Computed values

With r2SCAN, we obtain for rutile-type ZrO2 in P42/mnm an average net Bader charge per Zr atom of 2.71 e and an average net Bader charge per O atom of -1.36 e.